First-principles data

Task: estimate the SevenNet-l3i5 (machine-learned potential) result for Ta2PtAl3 in P63/mmc, No. 194.
Answer: volume 15.7 A^3/atom

Task: estimate the PBEsol result for Sr2BiInS5 in Cmc21, No. 36.
Answer: volume 24.4 A^3/atom